Simulation summary

| Crystal | System | Method | Remark | b(⁹¹Zr) (axial hf coupling, A∥ = a + 2b) [MHz] |
|---|---|---|---|---|
| baddeleyite (O2Zr) | complex of O-site N and O-site N, charge +3, spin 1/2, on the O site with 3 Zr at a mean 2.09 Å and the O site with 3 Zr at a mean 2.09 Å, about C1 symmetry, nucleus: Zr with 6 O at 2.04 to 2.26 Å and 1 N at 2.49 Å, 2.49 Å from the atom with the most spin | DD-PBE0 on HSE06 geometries | the isotropic part lacks core polarization | -3.19 |